CaCoS2O8 (C2/m)
functional: r2SCAN+U
shear modulus: 33.5 GPa
Young's modulus: 85.8 GPa
Poisson ratio: 0.28
density: 3.26 g/cm³
hydrostatic bulk modulus: 60.0 GPa
universal anisotropy index: 1.0